hexagonal Zr₂Ru₁₂Si₇ [P6̄, no. 174], V_Si⁰ (3-fold site), 42-atom supercell / DFT (PBEsol) / N(E) within ~0.4 eV of E_F 0.801 states/eV per atom
monoclinic SrAgVO₄ [P2₁/m, no. 11], neutral vanadium on the strontium site, 28-atom supercell / rMS-RPBEl (remark: doubtful) / total spin magnetic moment of the cell 3 μ_B
hexagonal HfGe₂ [P6₂22, no. 180], (0001) slab, slab thickness = 21.0 Å / hybrid DFT (HSE06) / N(E) within ~0.2 eV of E_F 0.367 states/eV per atom
hexagonal ScGaAlN₃ [P6₃mc, no. 186], Sc_Ga⁰, 36-atom supercell / DSH / calculated max. energy gap near E_F 4.778 eV / calculated E_LUMO − E_HOMO 4.778 eV
rhombohedral Au₂Cu₃ [R3̄m, no. 166], (0001) slab, slab thickness = 7.1 Å / hybrid DFT (HSE06) (remark: doubtful) / work function 4.6 eV
hexagonal Sc₃SnN₂ [P6₃/mmc, no. 194] / DFT (r2SCAN) / cell parameter a 3.260 Å / cell parameter along the c axis 19.55 Å
CuMn2S4 [I41/amd] / PBEsol+DMFT / maximum long-time d-shell magnetic moment in the paramagnetic phase 3.337 μ_B / highest instantaneous on-site magnetic moment of the d electrons 3.559 μ_B
rhombohedral Sc₄SbAs₃O₁₂ [R3m, no. 160] / DFT (r2SCAN) / mean atomic volume 15 Å³ per atom
cotunnite-type MnF₂ / DFT (PBEsol) (remark: not the ground state) / calculated energy gap 1.8 eV [experiment: MnF2 (rutile, P42/mnm): band gap 9.0 eV]
orthorhombic SrPtCuAl₅ [Imm2, no. 44], (010) slab, slab thickness = 14.6 Å / DFT (r2SCAN) / mean distance to the closest neighbouring atom 2.542 Å / slab thickness d between the centres of the outermost atoms 13.45 Å / minimum atomic pair distance r_min 2.327 Å
cubic AuNiSb [F4̄3m, no. 216], Bᵢ⁰, pure-element reservoirs, 24-atom supercell / DFT (r2SCAN) / energy of formation 2.0 eV
tetragonal Ti₅WCo₄ [P4/mmm, no. 123], (101) slab, slab thickness = 11.8 Å / DFT (r2SCAN) / mean distance to the closest neighbouring atom 2.485 Å / slab thickness d between the centres of the outermost atoms 11.20 Å / minimum atomic pair distance r_min 2.352 Å
tetragonal CaMg₄Au₂ [P4₂/mnm, no. 136] / hybrid DFT (HSE06) / N(E) within ~0.4 eV of E_F 0.340 states/eV per atom
orthorhombic DyWB₄ [Pbam, no. 55], (010) slab, slab thickness = 5.8 Å / MACE-MPA-0 (machine-learned potential) / surface energy γ 2.3 J/m2
AuAg4Sn [Amm2] / DFT (r2SCAN) / formation energy per atom 0.0 eV/atom
LuPd3Au [Cm] / hybrid DFT (HSE06) / calculated energy gap 0.0 eV
rhombohedral MgSc₄PtCu₂ [R3̄m, no. 166], (101̄0) slab, slab thickness = 5.4 Å / r²SCAN+D3(BJ)-ATM / N(E) within ~0.2 eV of E_F 0.904 states/eV per atom
YSc2In2N5 [I4/mmm], (110) surface, 7.0 Å film / vdW-DF3-opt2 / calculated direct gap E_g,dir 0.247 eV
NiAu4Zn3 [P4/mmm], neutral Au vacancy (next to 6 Au and 8 Zn), 32-atom cell, from the pure elements / hybrid DFT (HSE06) (remark: doubtful: it includes the strain energy of another functional's geometry) / energy of formation 0.6 eV
orthorhombic Al₂BAs₃ [Imm2, no. 44], (010) slab, slab thickness = 22.8 Å / DFT (r2SCAN) / surface energy γ 1.1 J/m2
tetragonal CaRu₄Sn₆ [I4̄2m, no. 121], (001) slab, slab thickness = 4.9 Å / DFT (LDA) / work function 4.5 eV
orthorhombic UCoO₄ [Imma, no. 74], Cr_Co, site fraction 1/4 / DFT (PBEsol) / substitution energy -2.5 eV
Si5C [P2/m], Sb substituting for Si (site 3 of 5), 1 in 20 / hybrid DFT (HSE06) / N(E) within ~0.4 eV of E_F 0.073 states/eV per atom
monoclinic PbBiO₂F [P2₁/m, no. 11], V_O⁰ (next to 3 Bi and 1 Pb), pure-element reservoirs, 30-atom supercell / DFT (r2SCAN) / energy of formation 3.8 eV
Ti₂CSi MAX phase, C_Si⁰, pure-element reservoirs, 32-atom supercell / r²SCAN+D3(BJ)-ATM / energy of formation 2.8 eV
Ir₂CoZn, slab cut parallel to the (100) plane, with a thickness of about 9 Å / vdW-DF-C09 / N(E) within ~0.2 eV of E_F 1.142 states/eV per atom / spin polarisation of the electronic states near the Fermi level -22.65 % / max. atomic spin moment m_s 1.389 μ_B
Au4Si [C2221], (110) surface, 14.0 Å film / DFT (r2SCAN) / work function 5.0 eV
tetragonal Nb₈Ir [I4/mmm, no. 139], (110) slab, slab thickness = 20.5 Å / hybrid DFT (HSE06) (remark: doubtful: it includes the strain energy of another functional's geometry) / surface energy γ 2.6 J/m2
hexagonal MgIn₂As₂ [P6₃/mmc, no. 194] / PET-OMat-S (machine-learned potential) / bulk modulus B 46 GPa
trigonal ZrSiC₂ [P3m1, no. 156], Ta_Zr, site fraction 1/9 / r²SCAN-L (remark: doubtful) / substitution energy 0.5 eV
Rb₂AgRhCl₆, slab cut parallel to the (101̄0) plane, roughly 12 angstroms thick, using the ordered phase's crystallographic axes, outermost rubidium atoms replaced by potassium / DFT (PBEsol) / calculated direct gap E_g,dir 1.457 eV
tetragonal VWCr₂ [P4/mmm, no. 123], Bi_W, site fraction 1/8 / r²SCAN+rVV10+SOC / substitution energy 2.9 eV